First-principles data

DFT-LDA predicts that chlorine incorporated on the iodine sublattice (next to 3 Mg) in VMg2I6 (P-1, triclinic) (sublattice concentration 1/24) has a calculated widest gap near the Fermi level of 0.868 eV and a calculated gap between filled and empty levels of 0.868 eV.
DFT-LDA predicts that the (010) face of Sn3CuNi3 (Cm, monoclinic) (8.1 Å thick film) has a work function of 4.69 eV.
optB88-vdW gives Sn3S4Te2 (C2/m) a calculated band gap of 0.00 eV.
r²SCAN predicts that Ti5Sb (Cmmm) has a density of states within about 0.2 eV of the Fermi level of 1.073 states/eV per atom.
HSE gives Os2Ba6N6O (R-3, rhombohedral) (remark: doubtful: the cells may be in different spin or electronic states, so their differences needn't come from the stated change) a largest spin moment on one atom of 0.484 μB.
r2SCAN+SOC gives Cu7Ag2 (Immm, orthorhombic) (remark: doubtful: it includes the strain energy of another functional's geometry) a formation energy of 0.06 eV per atom.
r2SCAN+D3(BJ)-ATM gives the (001) face of Ag3Pd4 (I4/mmm, tetragonal) (14.0 Å thick film) (remark: doubtful: it includes the strain energy of another functional's geometry) a surface energy of 1.26 J/m².
r²SCAN predicts that Sn4NiIr7 (C2/m, monoclinic) has a formation energy of -0.01 eV per atom.